Simulation summary

Compound & Symmetry & Case & Method & Remark & Result \\
\hline
amorphous InGaZnO4 & - & O atom (bonded to 2 In, 1 Ga and 1 Zn; 3.41 Å from the defect) at interstitial H (charge -1; as H on metal; nearest metals Zn at 1.7 Å, In at 1.9 Å, Zn at 2.7 Å, In at 2.9 Å and Ga at 3.3 Å) & r2SCAN & not checked against measurements; a learned potential made the glass; usually not the lowest form at this charge; includes a lasting rearrangement of the glass; without the cell's charged background, about 0.2 eV higher per unit of positive charge; with the core hole its sign may differ & O 1s BE shift (initial state only) vs. mean O BE of the defect-free film -0.22 eV; O 1s binding energy shift without final-state effects, relative to the same atom in the absence of the defect -0.19 eV \\
monoclinic Ga$_2$O$_3$ & - & substitutional fluorine impurity at the oxygen site complexed with a substitutional lithium impurity at the gallium site, in its lowest form at each charge & HSE06 & not checked against measurements & min eig(P$_{ij}$), elastic dipole tensor, q = -1, E$_F$ − E$_{VBM}$ = 0 (positive for expansion) 0.0 eV; elastic dipole tensor, middle principal component, q = -1, E$_F$ at VBM, positive if the defect expands the lattice 0.6 eV; largest principal value of the elastic dipole tensor in charge state -1 with the Fermi level at the VBM (positive for lattice expansion) 1.6 eV \\
methylated amorphous SiO2 (a model of SiOCH), with 2.8 Si-CH3 and 1.4 OH per nm² & - & reaction O-H* + Ru(tmm)(CO)3 → O-Ru(CO)3(tmm·H)* (Ru(tmm)(CO)3 = tricarbonyl(trimethylenemethane)ruthenium) at a full inhibitor layer of butyl(dimethylamino)dimethylsilane (bound by SiMe2(nBu)(NMe2) + H* → SiC6H15* + C2H7N; 0.7 per nm²), 1.45 nm² cell, gas at 10 Pa & transition-state theory on HSE06-D3(BJ)//r2SCAN+rVV10 & not checked against measurements; a higher saddle may lie on the way; an unconfirmed saddle; one patch of a glass that a learned potential made; the product can fall back, so it assumes a further step that takes 1 s; the slab may have a lower form; with estimated vibrations & log10 of the net rate per site in s⁻¹ at 150 °C, ignoring competing reactions -16.6; log10 of the net rate per site in s⁻¹ at 250 °C, ignoring competing reactions -16.1; log10 of the net rate per site in s⁻¹ at 350 °C, ignoring competing reactions -15.7 \\
the gas-phase ion-pair formation e⁻ + W(C6H6)(CO)3 → W(CO)3⁻ + C6H6⁺ + e⁻ & - & - & r2SCAN-D4//ωB97X-D3(BJ) & not checked against measurements & reaction threshold energy from thermochemistry at 0 K 10.35 eV \\
substrate-free Hf$_{0.5}$Zr$_{0.5}$O$_2$ film with a thickness of 6 cation layers, cut parallel to the (100) plane of the polar Pca21 crystal & - & polar axis c, Hf and Zr in alternate planes, 1×2 cell, bare, doped with 1 Sr for Hf and 1 O vacancy per 51 Å² cell, dopants in the outermost cation layer at the face with the lower vacuum level before doping & PBEsol on r2SCAN+rVV10 geometries & the same calculation in r2SCAN+rVV10 missed its lab check & segregation energy from the film's middle (negative if favorable) -1.859 eV per Sr \\
Hf$_{0.5}$Zr$_{0.5}$O$_2$ + 9.38 at.% Cd (cation basis), orthorhombic Pbca, antipolar, with 4.69% of O sites empty to balance the dopant charge & - & stress-free, one quasi-random Zr15Hf14Cd3O61 cell & r2SCAN+rVV10 & - & effective coordination number (ECN) of O 3.4; average bond distance of O to its bonded neighbors 2.142 Å \\
β-Si$_3$N$_4$ & P6$_3$/m, No. 176 & titanium in an interstitial position, in the lowest form on its migration path & PBEsol & the supercell may bias an open shell's anisotropy; not checked against measurements & min eig(P$_{ij}$), elastic dipole tensor, q = +2, E$_F$ − E$_{VBM}$ = 0 (positive for expansion) 2.5 eV; elastic dipole tensor, middle principal component, q = +2, E$_F$ at VBM, positive if the defect expands the lattice 3.9 eV; largest principal value of the elastic dipole tensor in charge state +2 with the Fermi level at the VBM (positive for lattice expansion) 3.9 eV \\
amorphous In-Zn oxide (In:Zn = 1:3) & - & O atom (bonded to 2 In and 2 Zn; to 1 In and 3 Zn without the defect; 2.62 Å from the defect) at an O vacancy (charge +2; the missing O was bonded to 2 In and 2 Zn; nearest metals In at 2.2 Å, Zn at 2.5 Å, Zn at 2.5 Å, In at 2.7 Å and In at 3.2 Å) & LAK on r2SCAN geometries & such values missed their lab check; a learned potential made the glass & nuclear quadrupole coupling constant C_Q of ¹⁷O 3.36 MHz \\
multilayer MoSe$_2$ (N = 4 layers) in AbA/BcB/CaC/AbA registry & - & sites lettered from the bottom, anions in capitals, in an applied vertical field D/ε0, positive upward, atoms held fixed & rev-vdW-DF2 & not checked against measurements & out-of-plane electronic polarisability per unit area over ε_0 (gradient of the potential step against field) 22.82 Å \\
V_S near the interface of amorphous HfO$_2$ deposited on monolayer WS$_2$ & - & 1.5 Å into the monolayer WS2 from interface 1, at a site bonded to 3 W & HSE06+D3(BJ) & one site in one model & net spin moment, q = -2 0.00 μ_B; shortest W-W distance across the vacancy in charge state -2 2.84 Å \\
tetragonal (P42/nmc) phase of Hf$_{0.5}$Zr$_{0.5}$O$_2$ doped with Be on 3.12% of cation sites, with 1.56% of the O sites vacant for charge compensation & - & clamped to the polar phase's (111) plane at +2% biaxial strain, in its own lowest orientation, one quasi-random Zr16Hf15BeO63 cell & r2SCAN+rVV10 & this method missed its lab check; the tetragonal cell is distorted, and is tetragonal only on average & mean strain-clamped static permittivity, electronic plus ionic 28.0; out-of-plane static permittivity at fixed strain, fourfold axis about 55° from the film normal 24.9; lowest principal clamped static permittivity ε^S 21.2; intermediate principal component of the static permittivity tensor (clamped) 28.3; maximum principal value of the clamped static dielectric tensor (constant strain) 34.6 \\
dissociative electron capture by gaseous WO$_2$(NH$_2$)$_2$ to form the WO$_2$(NH$_2$)⁻ anion and neutral NH$_2$ & - & - & r2SCAN-D4//ωB97X-D3(BJ) & not checked against measurements & reaction threshold energy from thermochemistry at 0 K 2.61 eV \\